crystal	case	method	remark	Ti 2p core-electron binding energy shift ΔCEBE referenced to defect-free bulk (initial-state model, mean of 2 atoms at a distance of 3.0 Å from the defect centre) [eV]	defect-induced change in the 2p binding energy of one titanium atom 4.6 Å from the center of the defect (initial-state model, relative to the perfect crystal) [eV]
rutile titania	substitutional Ta impurity at the Ti site (Ta_{Ti}), net charge +1 e	r²SCAN	such values missed their lab check, which had only other elements	0.01	-0.03